{"compound": "IGZO", "space_group": "P2/m", "system": "phosphorus substituting for oxygen, with its cations ordered, on the O site with 3 In + 1 Zn neighbours at a mean 2.12 Å, net spin 1 μB at charge +4 and 0 μB at charge +3", "method": "HSE06 hybrid DFT", "remark": "it has rearranged away from the named sites; one charge is never the lowest (negative U); an unsure charge correction; such energies were too low in their lab check", "vertical absorption energy for exciting an electron from the defect at charge +3 to the conduction band [eV]": 2.40, "vertical optical emission energy, defect to valence band, charge +3 before capture [eV]": 0.62}
{"compound": "α-quartz silica", "space_group": "P3221", "system": "complex of boron substituting for silicon and nitrogen substituting for oxygen, charge -1, spin 1/2, about C1 symmetry, nucleus: Si with 4 O at 1.58 to 1.63 Å, 3.71 Å from the atom with the most spin", "method": "DD-PBE0 on HSE06 geometries", "spin-up minus spin-down electron count in the atom's Voronoi cell [electrons]": 0.001}